First-principles data

Compound	Functional	Formation energy per atom [eV/atom]
monoclinic wolframite ScNbO₄	WC	-3.22